DFT results

HSE06 hybrid DFT predicts that a (110) film of TiTaMoIr (about 9 Å thick, with Rh for the outermost Ir) has a computed band gap of 0.00 eV.